DFT results

The (010) surface of PbClBr (Pnma) (9.1 Å film) was studied in DFT-r2SCAN, where its average nearest-neighbor distance ⟨dNN⟩ equals 2.808 Å, its z_max − z_min of the slab's atomic positions equals 7.865 Å and its minimum distance between any two atoms equals 2.698 Å. Within DFT-r2SCAN, neutral selenium on the tellurium site (Se(Te)) in Cd2SeTe (P-4m2, No. 115) (simulation box of 32 atoms) is found to have an average displacement of first-nearest-neighbor atoms away from the defect site of -0.134 Å and a largest displacement magnitude among host-lattice atoms of 0.134 Å. Zr2NiAsP (P63/mmc) was studied in DFT-PBEsol, where its volume equals 16.3 Å3/atom. Within PET-OMAD-S (machine-learned potential), Al2C2V3W (P3m1, No. 156) is found to have a compression modulus of 177 GPa. A copper atom occupying a zinc lattice site (Cu(Zn)) in IrMg6Zn (I4/mmm, No. 139) (1/9 substitution) was studied in DFT-r2SCAN, where its near-Fermi-level density of states (DOS, window half-width ≈ 0.4 eV) equals 0.293 states/eV per atom. A sheet of MoSe4Ta (Pmma, No. 51) (2-layer) was studied in r2SCAN+D3(BJ), where its energy of cleavage equals 0.49 J/m2. Within DFT-HSE06, B2C2Ca (I4/mcm, No. 140) (remark: doubtful: two programs disagree under PBEsol) is found to have an effective mass of electrons of 0.62 m0. A neutral missing tantalum atom (v(Ta)) in CuGe2Ta (P4/nmm, No. 129) (simulation box of 32 atoms) was studied in SOGGA, where its near-Fermi-level density of states (DOS, window half-width ≈ 0.4 eV) equals 0.270 states/eV per atom. Within SOGGA11, BeMg2S4Zn (C2, No. 5) is found to have a theoretical bandgap energy of 3.15 eV. Zr4Ru (P-1) was studied in BEEF-vdW, where its near-Fermi-level density of states (DOS, window half-width ≈ 0.4 eV) equals 1.111 states/eV per atom. A selenium atom occupying an oxygen lattice site (Se(O)) (site 2 of 2) in AlO3Sc perovskite (Pnma, No. 62) (1/24 substitution) was studied in MACE-MPA-0 (machine-learned potential), where its ΔE_sub equals 7.36 eV. A neutral missing oxygen atom (v(O)) (next to 3 Pd) in a sheet of GeO6Pd2 (simulation box of 27 atoms) was studied in DFT-HSE06, where its z_max − z_min of the atomic positions equals 1.985 Å, its average displacement of first-nearest-neighbor atoms away from the defect site equals -0.031 Å and its largest displacement magnitude among host-lattice atoms equals 0.071 Å.